1. Ge3SnO4, two-dimensional structure: DFT (PBE) (remark: doubtful) ionization energy 5.3 eV
2. MgSnH3 in Cmcm, at 2 GPa: DFT (PBEsol) lattice parameter along the a axis 3.818 Å, b-axis lattice constant 12.52 Å, unit-cell edge length c 4.796 Å, density 4.231 g/cc, mean distance to the closest neighbouring atom 1.999 Å, shortest center-to-vertex distance in the Sn coordination polyhedron 2.185 Å